Calculated properties

[Y(HSO₄)(H₂O)₈]2+ in water, tricapped trigonal prismatic, singlet, ligand bound by 1 sulfuryl O, protonated at sulfuryl O; ligand, in any protonation state: sulfate / B3LYP-D4/C-PCM with 12 explicit outer waters / mean bond length from Y to the ligand's sulfuryl O: 2.432 Å / ⟨r(Y–OH2)⟩: 2.468 Å / number of hydrogen bonds accepted from the solute by outer-shell water molecules: 13 / total number of HBs accepted from the outer solvating waters: 5